Calculated properties

Q: What does optB86b-vdW on r2SCAN geometries give for Bi in solid solution in hexagonal TiB₂ (No. 191) (rich limits set by the pure elements or spontaneous vacancies, ignoring other compounds) (remark: the same calculation in r2SCAN missed its lab check; may not be converged with the cell's size; this route is in doubt)?
A: The equilibrium activation energy Q for diffusion via Ti vacancies in the Ti-rich limit, measured from its lowest-energy site is 10.24 eV and the equilibrium E_a for Ti-vacancy-assisted diffusion from the ground-state site, B-rich is 6.75 eV.

Q: What does optB86b-vdW on r2SCAN geometries give for Cd in solid solution in tetragonal Ti₂N (No. 136) (rich limits set by the pure elements or spontaneous vacancies, ignoring other compounds) (remark: the same calculation in r2SCAN missed its lab check; this route is in doubt)?
A: The equilibrium activation energy Q for diffusion via Ti vacancies in the Ti-rich limit, measured from its lowest-energy site is 5.19 eV and the equilibrium E_a for Ti-vacancy-assisted diffusion from the ground-state site, N-rich is 3.02 eV.

Q: What does optB86b-vdW on r2SCAN geometries give for Ir in solid solution in cubic TiN (No. 225) (rich limits set by the pure elements or spontaneous vacancies, ignoring other compounds) (remark: the same calculation in r2SCAN missed its lab check)?
A: The equilibrium activation energy Q for diffusion via Ti vacancies in the Ti-rich limit, measured from its lowest-energy site is 6.75 eV, the equilibrium E_a for N-vacancy-assisted diffusion from the ground-state site, Ti-rich is 3.11 eV, the equilibrium E_a for Ti-vacancy-assisted diffusion from the ground-state site, N-rich is 3.39 eV and the equilibrium activation energy Q for diffusion via N vacancies in the N-rich limit, measured from its lowest-energy site is 9.81 eV.